At the GGA-PBE level, O6 Pb2 Sn1 Ti1 [Pmm2] shows a formation energy of -1.85 eV atom⁻¹.